{"compound": "CHCC(ads) → CH(ads) + C2(ads) on C49-TiSi2(021) (Si termination, a < c < b)", "method": "rev-vdW-DF2", "remark": "this method missed its lab check", "activation barrier from the adsorbed reactant [eV]": 1.49}
{"compound": "ordinary-density a-SiO2 constructed with a bond-switching algorithm", "system": "one N2 molecule, at one cell's lowest site, centred 3.25 Å from the nearest atom of the undisturbed glass, closest contact N to O 3.13 Å, at rest", "method": "r2SCAN+rVV10", "remark": "the glass is a bond-switching model", "Bader charge of the molecule [e]": 0.00, "bond length in the molecule [Å]": 1.112, "largest displacement of an atom of the glass [Å]": 0.06, "strain energy of the glass [eV]": 0.00}
{"compound": "(2×1)-reconstructed Si0.5Ge0.5(100) surface with each dimer atom terminated by one hydrogen atom", "system": "etch step (*Ge)2(*SiH)GeH + NF2(g) → (*Ge)2(*SiH)Ge• + NHF2(g) (NF2• taking H), 1.22 nm² cell", "method": "r2SCAN+rVV10", "remark": "not checked against measurements; one random arrangement of the alloy", "adsorption energy before reaction (negative if bound) [eV]": -0.15, "reaction energy (from the separated reactants to the separated products) [eV]": -0.06, "reaction energy (from the separated reactants to the adsorbed products, before desorption) [eV]": -0.34, "desorption energy of the gaseous product [eV]": 0.28}
{"compound": "Rh2Si", "space_group": "Pnma", "system": "point defect Si_{Rh}, the 4c Rh site whose nearest neighbor is Si at 2.39 Å", "method": "PBEsol + dilute-defect thermodynamics", "remark": "not checked against measurements", "effective formation energy at low temperature (stoichiometric crystal) [eV]": 2.67}
{"compound": "hydroxylated (-111) surface of monoclinic HfO2 with 2.3 terminal and 2.3 bridging OH groups per nm²", "system": "C atom (bonded to O and 2 C, and to O of the surface) of intact adsorbed hexafluoroacetylacetone (enol), coverage 0.76 per nm²", "method": "PBEsol ΔSCF on r2SCAN+rVV10 geometries", "remark": "its lab check passed, but had no case like this; at best metastable, as a reacted form is lower; a bond of the surface opens", "core-level C 1s binding energy (from the vacuum level of the adsorbate-free surface, calibrated to one measured line) [eV]": 294.01}
{"compound": "amorphous In-Zn-O with In:Zn = 1:3", "system": "Zn atom (bonded to 4 O; 2.62 Å from the defect) at interstitial H (charge +1; as a hydroxyl; nearest metals Zn at 2.5 Å, Zn at 2.5 Å, Zn at 2.6 Å, Zn at 2.6 Å and Zn at 2.6 Å)", "method": "HSE06 on r2SCAN geometries", "remark": "such values missed their lab check; a learned potential made the glass; includes a lasting rearrangement of the glass", "quadrupole coupling C_Q of ⁶⁷Zn [MHz]": 28.2}
{"compound": "the gas-phase dissociative ionization e⁻ + Rh(NO) → Rh + NO⁺ + 2 e⁻", "method": "ωB97M-V//ωB97X-D3(BJ)", "remark": "not checked against measurements; unsure, as CCSD(T) disagrees; a ground state's spin is unsure; an atom's spin-orbit lowering may be too small", "thermochemical threshold energy at 0 K [eV]": 11.60}
{"compound": "aqueous cleavage of the Si-O bond of Si(CH3)-O at a corner of the cage Si4O6, whose other corners bear H (a cluster model of a low-k organosilicate) by H3PO4", "system": "3 further explicit waters, etchant at 1 mol/L, associative path", "method": "LC-ωPBE-D3(BJ)/SMD//B3LYP-D4", "remark": "this method missed its lab check", "Gibbs energy barrier at 25 °C (largest rise from the reactants or any minimum reached first) [kJ/mol]": 65.7, "log10 of the Eyring rate per bond in s⁻¹ (25 °C, 1 mol/L of etchant)": 1.3}
{"compound": "clean (10-10)-oriented AlN surface", "system": "surface N atom (bonded to H and 3 Al; level with the adsorbate-free surface's top heavy atom; one of 2 alike) beside reacted H2O2 (split into O2 (on Al) and 2 × H (on N)), coverage 1.08 per nm²", "method": "r2SCAN+rVV10", "remark": "other products may be lower", "bond length N-H [Å]": 1.02, "shortest bond length N-Al [Å]": 1.86, "longest bond length N-Al [Å]": 1.93}
{"compound": "amorphous In-Ga-O with In:Ga = 1:2", "system": "O atom (bonded to 4 In at 2.11 to 2.29 Å), defect-free, quenched sample 2", "method": "HSE06 on r2SCAN geometries", "remark": "such values missed their lab check; a learned potential made the glass", "quadrupole coupling C_Q of ¹⁷O [MHz]": 2.57}
{"compound": "dimerized Ge(100) slab (2×1 reconstruction, one terminal H per dimer atom)", "system": "band of the bend of GeH bonded to three Ge (2 modes per cell) at the reacting site before the step Ge-H* + SiMe3(NMe2) → Ge-NMe2* + SiHMe3, 1.3 nm² cell", "method": "r2SCAN+rVV10", "harmonic wavenumber of the band's lowest mode [cm-1]": 552, "harmonic wavenumber of the band's highest mode [cm-1]": 557}
{"compound": "polar orthorhombic HfO2 (space group 29) with cation-site Fe at 12.5% and compensating O vacancies on 3.12% of the O sublattice", "system": "stress-free, one quasi-random Hf28Fe4O62 cell", "method": "DFT (r2SCAN)", "mean static permittivity (at fixed strain)": 23.5, "static permittivity along the long axis a (at fixed strain)": 20.2, "static permittivity along b (at fixed strain)": 23.9, "static permittivity along the polar axis c (at fixed strain)": 26.3}
{"compound": "Ba-substituted perovskite SrTiO3 (1 Ba on Sr sites per 4 formula units)", "system": "(110) film at +2% biaxial strain, space group Pm", "method": "r2SCAN+rVV10", "remark": "not checked against measurements; for one orientation of the dopants", "largest displacement of O from its ideal site [Å]": 0.06}
{"compound": "interstitial H in a-InGaZnO4 cooled at a rate of 3 K ps⁻¹", "system": "168-atom sample no. 3", "method": "HSE06 + transition-state theory with r2SCAN prefactors", "remark": "a learned potential made the glass; the activation energy is too high, to judge by measurements", "log10 of the defect's diffusivity in cm²/s (charge +1, at 100 °C)": -16.4, "log10 of the defect's diffusivity in cm²/s (charge +1, at 200 °C)": -13.3, "log10 of the defect's diffusivity in cm²/s (charge +1, at 300 °C)": -11.4, "log10 of the defect's diffusivity in cm²/s (charge +1, at 400 °C)": -10.0}
{"compound": "gaseous CHF2Br", "system": "name: bromodifluoromethane", "method": "ωB97M-V//ωB97X-D3(BJ)", "C 2p share of the extra electron's orbital in the fragmented anion [%]": 65, "F 2p share of the extra electron's orbital in the fragmented anion [%]": 18, "C 2s share of the extra electron's orbital in the fragmented anion [%]": 11, "share of the extra electron's orbital in the fragmented anion that lies outside the free atoms' occupied shells [%]": 6, "root-mean-square radius of the extra electron's orbital in the fragmented anion [Å]": 1.1}
{"compound": "the gas-phase ion-pair formation e⁻ + SiCl2(NCMe) → SiCl(NCMe)⁺ + Cl⁻ + e⁻", "system": "NCMe: acetonitrile", "method": "B2GP-PLYP-D3(BJ)//ωB97X-D3(BJ)", "remark": "not checked against measurements", "thermochemical threshold energy at 0 K [eV]": 6.58}
{"compound": "the gas-phase reaction Hf(MeCp)2Me(OMe) + NH3 → Hf(MeCp)Me(NH2)(OMe) + MeCpH", "method": "r2SCAN-D4//PBE0-D3(BJ)", "remark": "not checked against measurements", "reaction enthalpy at 298 K [kJ/mol]": 62.3}
{"compound": "slab model of the monoclinic ZrO2 (011) surface (P21/c, free-standing, 8 cation layers)", "system": "with 1 × (O replaced by 2 F) on each face per 38 Å² cell", "method": "r2SCAN on r2SCAN+rVV10 geometries", "remark": "not checked against measurements", "surface energy (mean of both faces, relative to the crystal and free HF and H2O at 0 K) [J/m²]": 0.21, "energy relative to the bulk monoclinic (P21/c) phase and free HF and H2O at 0 K [meV per cation]": 62.9, "energy change from the bare film (per O replaced by 2 F, taking up HF and giving off H2O, negative if favorable) [eV]": -3.259, "magnitude of the difference between its faces' vacuum levels [eV]": 0.00}
{"compound": "molybdenum phosphide (MoP)", "space_group": "P-6m2", "system": "point defect V_{P}[0], rich limits set by the pure elements or spontaneous vacancies, ignoring other compounds", "method": "DFT (r2SCAN)", "remark": "not checked against measurements", "formation energy (Mo-rich) [eV]": 1.79, "formation energy (P-rich) [eV]": 3.21}
{"compound": "bulk solid phase of AlF3", "space_group": "R-3c", "system": "etch reaction AlF3(s) + 3 HBr(g) → AlBr3(g) + 3 HF(g)", "method": "HSE06-D3(BJ)//r2SCAN+rVV10", "remark": "only r2SCAN+rVV10 has a lab check's verdict", "overall reaction energy per atom removed [eV]": 3.52}
{"compound": "gas-phase dissociative ionization e⁻ + SbPhCl2 → SbCl2 + Ph⁺ + 2 e⁻", "method": "r2SCAN-D4//ωB97X-D3(BJ)", "remark": "not checked against measurements", "thermochemical threshold energy at 0 K [eV]": 10.92}
{"compound": "isolated neutral Zn–Te diatomic system", "system": "lowest electronic state found, head-on collision, by centre-of-mass energy", "method": "scalar-relativistic PBE0", "remark": "not checked against measurements", "distance of closest approach (at 1000 eV) [Å]": 0.640, "distance of closest approach (at 3000 eV) [Å]": 0.4588}
{"compound": "clean (0001) facet of Ru", "system": "(cyclopentadienyl)trimethoxohafnium adsorbed on a full inhibitor layer of acetylacetone (enol) (bound by Hacac → C5H7O2* + ½ H2; 2.5 per nm²), less one molecule per cell,, 1.57 nm² cell", "method": "transition-state theory on r2SCAN+rVV10", "remark": "not checked against measurements; with estimated vibrations", "Arrhenius activation energy of molecular desorption (250 °C) [eV]": 1.29, "log10 of the prefactor of molecular desorption in s⁻¹ (250 °C)": 23.1, "log10 of the rate constant of molecular desorption in s⁻¹ (150 °C)": 7.6, "log10 of the rate constant of molecular desorption in s⁻¹ (250 °C)": 10.6, "log10 of the rate constant of molecular desorption in s⁻¹ (350 °C)": 12.6}
{"compound": "SiH3Cl_ads → SiH3_ads + Cl_ads on silicon-terminated NbSi2(10-12)", "method": "optB88-vdW//rev-vdW-DF2", "remark": "not checked against measurements", "reaction energy (each species adsorbed separately) [eV]": -0.69}
{"compound": "TS3 for Hf–O bond cleavage in Hf(OH)3-OHf(OH)3 (HfO2 cluster model) by aqueous HF2⁻", "system": "1 further explicit water, etchant at 1 mol/L, a path on which the metal first binds the new group; at this point: H transfer", "method": "B3LYP-D4/C-PCM", "Hf-O distance (bond to the leaving group) [Å]": 2.190, "magnitude of the imaginary frequency [cm-1]": 1249}
{"compound": "PH3/NiAl(110) with mixed Al/Ni termination", "method": "rev-vdW-DF2", "zero-point energy change on adsorption [eV]": 0.09, "net Bader charge on the adsorbate [e]": 0.09, "work function change on adsorption (one adsorbate per 0.94 nm²) [eV]": -0.62, "highest harmonic wavenumber of the adsorbate [cm-1]": 2305}
{"compound": "Al2O3", "space_group": "R-3c", "system": "corundum-type structure, in tension along [10-11], other stresses relaxed", "method": "DFT (r2SCAN)", "true tensile stress (at 13.9% tensile strain) [GPa]": 31.8, "true tensile stress (at 15% tensile strain) [GPa]": 31.5, "true tensile stress (at 16.2% tensile strain) [GPa]": 31.0, "true tensile stress (at 17.5% tensile strain) [GPa]": 29.7}
{"compound": "Si(001)-2×1 surface without adsorbates", "system": "band of the wag of SiH2 bonded to Ge and Si (mixed with the twist of SiH2 bonded to Ge and Si; one mode per cell) at the reacting site after the step Si2H6(g) → Si2H5* + H* (at the two atoms of one dimer (bare Si and bare Ge)), 2.4 nm² cell", "method": "r2SCAN+rVV10", "remark": "the product may have lower forms", "share of the named motion in the band [%]": 55}
{"compound": "shorted FeCAP made of (111)-oriented Pca21 Hf0.5Zr0.5O2 and Ru(0001) electrodes", "system": "6 cation planes thick, ordered alloy, hcp Ru strained to fit the film, abrupt single-domain model, polarization counted from cubic fluorite, with 1/2 O added and 1/2 H added for each outermost cation at its top interface", "method": "TASK on r2SCAN+rVV10 geometries", "remark": "not checked against measurements; such voltages were far off in lab checks, mostly with the wrong sign", "built-in voltage (top electron barrier minus bottom, at zero displacement field) [V]": 0.46}
{"compound": "amorphous In-Ga-Zn-O (In:Ga:Zn = 3:1:2)", "system": "Zn atom (bonded to 5 O; 3.40 Å from the defect) at an O vacancy holding two H (charge 0; as two H on metals; the missing O was bonded to 2 In and 1 Ga; nearest metals In at 1.8 Å, Ga at 2.1 Å, In at 2.4 Å, Ga at 3.1 Å and Zn at 3.4 Å)", "method": "DFT (r2SCAN)", "remark": "not checked against measurements; a learned potential made the glass; includes a lasting rearrangement of the glass; with the core hole its sign may differ", "initial-state Zn 1s binding-energy shift (relative to its element's mean in the defect-free film) [eV]": -0.17, "initial-state Zn 1s binding-energy shift (relative to the same atom without the defect) [eV]": -0.06}
{"compound": "Ti2N", "space_group": "P42/mnm", "system": "Cu on Ti's site", "method": "PBEsol on r2SCAN geometries", "remark": "not checked against measurements", "solution energy (against bulk Cu and bulk Ti) [eV]": 3.28}
{"compound": "amorphous In-Ga-Zn-O (In:Ga:Zn = 1:3:2)", "system": "O atom (neighbours Ga at 1.85 Å (which has 4 O), Ga at 1.86 Å (4 O), Zn at 2.22 Å (4 O), Zn at 2.24 Å (4 O); 2.52 Å from the defect) at an O vacancy holding one H (charge +1; as H on metal; the missing O was bonded to 1 Ga and 3 Zn; nearest metals Ga at 1.7 Å, Zn at 2.1 Å, Zn at 2.1 Å, Zn at 2.3 Å and Ga at 3.0 Å)", "method": "LAK on r2SCAN geometries", "remark": "such values missed their lab check; a learned potential made the glass", "quadrupole coupling C_Q of ¹⁷O [MHz]": 3.45, "field-gradient asymmetry η": 0.71}